First-principles data

Compound & Symmetry & System & Method & Result & experiment \\
\hline
anti-bixbyite Mg$_3$P$_2$ & - & - & hybrid DFT (HSE06) & calculated min. direct gap 2.24 eV & band gap 1.6 eV (approximate value) \\
orthorhombic calcium silver silicide Ca$_2$AgSi$_3$ & Fmmm, No. 69 & - & DFT (r2SCAN) & calculated bandgap energy 0.0 eV & - \\
trigonal Lu$_2$O$_2$Se & P$\bar{3}$m1, No. 164 & - & hybrid DFT (HSE06) & calculated bandgap energy 3.0 eV & - \\
CoZn2Al4 & Cmcm & (111) surface, slab: large & the study of adsorption in BEEF-vdW (on RPBE's structures) & BEEF-vdW error estimate for E$_{ads}$(Cl) 0.17 eV; Bayesian error estimate for the OH adsorption energy (BEEF-vdW) 0.25 eV; standard deviation of E$_{ads}$(Cl) − E$_{ads}$(OH) over the BEEF-vdW ensemble 0.13 eV & - \\
rhombohedral TaFe$_4$Al$_2$ intermetallic & R$\bar{3}$m, No. 166 & (10$\bar{1}$7) surface & DFT (r2SCAN) & specific surface energy 2.3 J/m^2 & - \\
orthorhombic PaOI$_3$ & Cmcm, No. 63 & (061) surface & r²SCAN+rVV10 & specific surface energy 0.1 J/m^2 & - \\
CdZnBe2S4 & Pc & - & r²SCAN+rVV10 & net magnetic moment μ 0.0 Bohr magnetons per atom & - \\
orthorhombic ordered Mg$_{0.5}$Zn$_{0.5}$O & Pmc2$_1$, No. 26 & - & r²SCAN+rVV10 & m$_e$* 0.31 m0 & - \\